Calculated properties

Mo6Fe5BeB6 (Pmn21) by r²SCAN => cell volume per atom 10.3 A^3/atom
NaCoTaO4 (P21/c) by r2SCAN+U => cell volume per atom 11.2 A^3/atom